Simulation summary

According to DFT (r2SCAN), the (211) surface plane of CeCoAl$_4$ in Pmma, orthorhombic has an E$_{vac}$ − E$_{F}$ of 3.99 eV. At the an optimally tuned hybrid (PBE-based) level, orthorhombic SnZrO$_{4}$ in Cmmm, orthorhombic shows an optimally tuned α$_{SR}$ of 25.3 % and a Wannier spread Ω of the orbital used for tuning of 0.95 Å². At the r2SCAN+U level, triclinic Mo$_{2}$MgLa$_{4}$O$_{12}$ in P$\bar{1}$, triclinic shows a largest atomic magnetic moment of 0.49 Bohr magnetons, a saturation magnetisation μ_0M_s of 0.00 T and an energy advantage of parallel spin alignment over the best alternative arrangement of -1 meV per magnetic atom. At the RPBE level, NiRh3Zn4 in P4/mmm shows an oxygen adsorption energy calculated with the RPBE functional of 0.73 eV.